At the PBEsol level, Cu₂Al₅ (R3̄m, rhombohedral) (under biaxial strain of +0.8% in the (0001) plane) shows a V/N of 14.7 Å3/atom. At the PBEsol level, Ce₂CuRh₅B₂ (I4/mmm, tetragonal) shows a V/N of 14.6 Å3/atom. At the HSE06 level, Ti4CoGa3 (P4/mmm) shows a V/N of 14.8 Å3/atom. According to HSE06, NaInSbH (P63mc) has a V/N of 25.0 Å3/atom. According to r²SCAN, Ba₄Sr₃MgSi₄ (Pm, monoclinic) has a V/N of 34.1 Å3/atom. At the r²SCAN level, Ca₂V₂Ni₁₁Pd (I4/mmm, tetragonal) (6 GPa) shows a V/N of 12.1 Å3/atom. At the PET-OMat-S (machine-learned potential) level, NiGaSe₂ (P4̄m2, tetragonal) shows a V/N of 21.7 Å3/atom. According to MACE-MPA-0 (machine-learned potential), K4Ta3NbO12 (Im-3m) (+1% biaxial strain in the (111) plane) has a V/N of 13.3 Å3/atom.